Computed values

According to DFT-r2SCAN, NaSnAsTe [Pca2_1] has a total magnetic moment per atom of 0.00 μ_B/atom.
According to DFT-r2SCAN, CaPtSi [P2_1/c] has a total magnetic moment per atom of 0.00 μ_B/atom.